## beta-magnesium silicide, (110) surface, film thickness 8.9 Å
GGA-PBE results
calculated min. direct gap: 0.584 eV
experiment: bulk Mg2Si (fluorite, Fm-3m): smallest direct gap 2.1 eV (Γ15 to Γ1 transition, from optical spectra)

## PtNiSi<sub>2</sub> (P4mm, #99), Fe<sub>Pt</sub>, substitution level 1/8
r²SCAN results
remark: doubtful
substitutional energy: 0.50 eV